Simulation summary

According to LDA, polar orthorhombic (Pca21) Hf0.5Zr0.5O2 with Er on 6.25% of the cation sites and compensating vacancies on 1.56% of the O sites (clamped to the polar phase's (111) plane at -2% biaxial strain, in its own lowest orientation, one quasi-random Hf15Zr15Er2O63 cell) (remark: not checked against measurements) has a shortest pseudocubic lattice parameter of 4.987 angstrom, a middle pseudocubic lattice parameter of 5.014 angstrom and a maximum pseudocubic lattice parameter of 5.156 angstrom. According to r²SCAN, an In atom (bonded to 4 O and 1 H; to 5 O without the defect; 2.18 Å from the defect) at an O vacancy holding two H (charge +2; as one H on metal and a hydroxyl; the missing O was bonded to 2 In and 1 Zn; nearest metals Zn at 1.8 Å, In at 2.2 Å, In at 2.5 Å, In at 3.4 Å and In at 3.4 Å) in amorphous In-Zn mixed oxide with a molar In-to-Zn ratio of 5:1 (remark: such values missed their lab check, which had only other elements; a learned potential made the glass) has a C_Q (e²qQ/h) of ¹¹⁵In of -250 MHz and a quadrupole asymmetry parameter η of 0.75. At the HSE06 level, a missing nitrogen atom with 2 added hydrogen atoms near the Al0.25Ga0.75N(0001)/Al2O3 interface (1.5 Å into the Al0.25Ga0.75N from interface 1, the Ga face, (0001), of Al0.25Ga0.75N against Al2O3) (remark: one site in one model; the passivant doesn't stay bonded at the defect; the defect moves or rebonds away from this site; an unsure charge correction; its depth differs with its charge; this method missed its lab check) shows an ε(+5/+3) − E_VBM, Al0.25Ga0.75N of 1.72 eV. At the rev-vdW-DF2//r²SCAN+rVV10 level, the etch reaction MnCl2(s) + SMe2(g) → MnCl2(SMe2)(g) of solid MnCl2 (R-3m) (remark: only r2SCAN+rVV10 has a lab check's verdict) shows a total reaction energy per atom removed of 1.02 eV. At the HSE06 level, Fe_i in diamond-cubic Ge (#227) (at the measured lattice, charge +1, spin 3/2, about C3v symmetry, nucleus: Ge with 4 Ge at 2.44 to 2.45 Å, 4.73 Å from the atom with the most spin, mean of 3 alike) (remark: the isotropic part lacks core polarization) shows a principal HFCC A(⁷³Ge), smallest in magnitude of -1.08 MHz, a ⁷³Ge A-tensor principal component (second largest in magnitude) of -1.10 MHz and a largest-magnitude principal value of the ⁷³Ge hyperfine tensor of -1.35 MHz. At the r²SCAN+rVV10 level, an individual Pd atom on an uncovered GaAs(110) substrate (remark: this method missed its lab check on barriers; it lies within the top layers, so is no ordinary adatom) shows a lowest hopping diffusion barrier of 0.464 eV. According to r²SCAN with HSE06 band edges, Re_Hf in HfZrO4 (#4) (an ordered alloy, in the growth that favours it most, with chemical potentials relative to the elements of 0 eV for Re and -6.48 eV for Hf) (remark: not checked against measurements) has an energy of formation for net charge +3 with the electron chemical potential at the VBM of -5.22 eV, an energy of formation for net charge +2 with the electron chemical potential at the VBM of -3.59 eV, an energy of formation for net charge +1 with the electron chemical potential at the VBM of -1.67 eV, an energy of formation for net charge 0 with the electron chemical potential at the VBM of 1.37 eV, an energy of formation for net charge -1 with the electron chemical potential at the VBM of 5.54 eV and an energy of formation for net charge -2 with the electron chemical potential at the VBM of 10.14 eV. At the r²SCAN level, a Zn atom (bonded to 4 O; 3.66 Å from the defect) at an O vacancy holding one H (charge -1; as H on metal; the missing O was bonded to 3 In and 1 Zn; nearest metals In at 2.1 Å, In at 2.1 Å, Zn at 2.2 Å, In at 2.6 Å and Zn at 3.7 Å) in amorphous 10:1:1 indium-gallium-zinc oxide (remark: such values missed their lab check; a learned potential made the glass; it may ionize in a larger cell; metals trap two of the electrons, and in HSE06 such forms are almost never as stable as charge +1) shows an electric quadrupole interaction constant C_Q(⁶⁷Zn) of 21.0 MHz and a quadrupole asymmetry parameter η of 0.68.